DFT results

CoFe (#65); DFT (LDA); electronic DOS in a window of about ±0.2 eV centered on the Fermi energy 1.119 states/eV per atom; Fermi velocity averaged over the Fermi surface 3.324 10⁵ m/s; DOS spin polarization near E_F -57.83 %; maximum site-projected spin moment 2.415 Bohr magnetons; vs lab value: CoFe (Pm-3m): ordered moment = 2.8 μB (for Fe, ordered alloy, approximate, neutron diffraction and magnetization)
CdSn₃O₄ (#25), under an applied pressure of 6 GPa; PBE+D3(BJ); mean atomic volume 15 Å3/atom
W2Mo2SeTe7 (P3m1); vdW-DF2 (remark: doubtful: it includes the strain energy of another functional's geometry); formation enthalpy 0.1 eV/atom
Mg₄Se₃Te (#156); DFT (r2SCAN); mean atomic volume 28 Å3/atom